{"formula": "VWGeSi3", "sg": "P4mm, tetragonal", "xc": "r²SCAN", "formation energy [eV per atom]": -0.24}
{"formula": "Ca-Y-Zn compound CaY2Zn2", "sg": "P4/mbm, tetragonal", "xc": "PBEsol", "formation energy [eV per atom]": -0.20}
{"formula": "Al4ZrSiO10", "sg": "Amm2, orthorhombic", "xc": "HSE06", "formation energy [eV per atom]": -3.07}
{"formula": "Ti-Nb-Co-Cu compound TiNbCo2Cu", "sg": "Pmc21, orthorhombic", "xc": "r²SCAN", "formation energy [eV per atom]": -0.05}
{"formula": "Sc-Ga-Sn compound Sc2GaSn3", "sg": "I41/amd, tetragonal", "xc": "optPBE-vdW", "remark": "doubtful: it includes the strain energy of another functional's geometry", "formation energy [eV per atom]": -0.45}
{"formula": "aluminum zirconium oxide (Al2ZrO5)", "sg": "Cmcm, orthorhombic", "xc": "optB86b-vdW", "remark": "doubtful: it includes the strain energy of another functional's geometry", "formation energy [eV per atom]": -3.33}
{"formula": "Al6N5As", "sg": "P31m, trigonal", "xc": "WC", "remark": "doubtful: it includes the strain energy of another functional's geometry", "formation energy [eV per atom]": -1.30}
{"formula": "La4AlIn3O4", "sg": "I4mm", "xc": "MACE-MPA-0 (machine-learned potential)", "formation energy [eV per atom]": -2.16}